crystal & case & theory & remark & result \\
\hline
reaction CoF(OH)(g) + e⁻ → Co(OH)⁺(g) + F⁻(g) + e⁻ & - & CCSD(T)//ωB97X-D3(BJ) & not checked against measurements & thermochemical reaction threshold ΔE(0 K) 10.09 eV \\
gas-phase dissociation WF5(OSiMe3)⁻ → WF4(OSiMe3)⁻ + F & - & ωB97M-V//ωB97X-D3(BJ) & not checked against measurements; a ground state's spin is unsure & ΔE_diss(0 K) 5.69 eV \\
gaseous Mo(PF3)5 & name: pentakis(trifluorophosphine)molybdenum & PBE0-D3(BJ)//ωB97X-D3(BJ) & not checked against measurements & vertical IE 9.09 eV; adiabatic ionization energy 8.38 eV; EA (vertical) 2.20 eV; adiabatic electron affinity 2.68 eV; vertical detachment energy (VDE) of the anion 3.20 eV \\
Mo on Ir(111)-supported pseudomorphic bilayer Rh (one adatom) & - & transition-state theory on PBEsol & not checked against measurements; the added element's arrangement is assumed & per-path rate constant for hopping in the lowest-barrier direction at 25 °C 5700 s⁻¹; per-path rate constant for hopping in the lowest-barrier direction at 100 °C 330000 s⁻¹; per-path rate constant for hopping in the lowest-barrier direction at 250 °C 3.4e+07 s⁻¹; per-path rate constant for hopping in the lowest-barrier direction at 400 °C 4.5e+08 s⁻¹ \\
gaseous Ta(NMe2) & name: (dimethylamido)tantalum & B2GP-PLYP-D3(BJ)//ωB97X-D3(BJ) & not checked against measurements; spin-contaminated; not a one-electron transition, so may not be a spectrum's first strong band & vertical IE 6.56 eV \\
a-HfO2 (6.7 OH/nm²) & butyltrihydroxysilane adsorbed, 1.19 nm² surface unit cell & HSE06-D3(BJ)//r2SCAN+rVV10 & not checked against measurements; one patch of a glass that a learned potential made & energy of molecular adsorption, with negative values meaning bound -2.01 eV \\
Se vacancy near the interface of amorphous HfO2 on monolayer WSe2 & d = 1.6 Å from interface 1 into ML WSe2 & TASK & one site in one model; the same calculation in HSE06 missed its lab check & trap level Et(0/-1) measured from EV of the WSe2 monolayer 1.14 eV \\
Si-C cleavage by OH⁻(aq) in Si(OH)3-CH(SiH3)2 (cluster model for SiC or SiCO) & 3 additional explicit water molecules, 1 M etchant, associative mechanism & LC-ωPBE-D3(BJ)/SMD//B3LYP-D4 & this method missed its lab check & overall free-energy barrier ΔG‡ (25 °C, largest climb from the reactants or any earlier minimum) 87.6 kJ mol⁻¹; lg(k/s⁻¹) per bond from Eyring theory at 25 °C and c(etchant) = 1 mol/L -2.6 \\
the Σ33 (118)[1-10] symmetric tilt grain boundary in bcc W & - & r2SCAN & - & min. W-W interatomic distance, d_min 2.62 Å \\
an interstitial O2 molecule in amorphous In-Ga oxide (In:Ga = 1:1) & at a site beside a void where it rests at charge 0 as a triplet O2 molecule, with O bonded to no metal, and O bonded to no metal & DD-PBE0 & a learned potential made the glass; not checked against measurements, and a related check on crystals missed; one site in one model & U_eff -0.17 eV \\
the gas-phase reaction W(CO)5(CNMe) → W(CO)4(CNMe) + CO & CNMe: methyl isocyanide & a collision-limit estimate on r2SCAN-D4//PBE0-D3(BJ) & not checked against measurements & log10 of the upper limit to the high-pressure-limit rate constant (s⁻¹) at 200 °C -2.5; log10 of the upper limit to the high-pressure-limit rate constant (s⁻¹) at 300 °C 1.4; log10 of the upper limit to the high-pressure-limit rate constant (s⁻¹) at 400 °C 4.0 \\
Rh & vacancy-mediated platinum diffusion on the rhodium sublattice, path: the lowest for long-range travel & PBEsol & a rival form or path lies close; this method missed its lab check & volume of migration, defined as +∂Em/∂p 2.8 Å3; minimum ∂Em/∂ε_biax over orientations, (111) plane, tensile strain positive -91 meV/%; highest slope of migration energy vs. tensile biaxial strain in the (111) plane among hop orientations -63 meV/%; lowest (signed) strain coefficient of the migration energy among orientations, under uniaxial tension along [100] -139 meV/%; maximum strain derivative of the migration barrier over orientations, uniaxial stress along [100] (tensile strain positive) 39 meV/% \\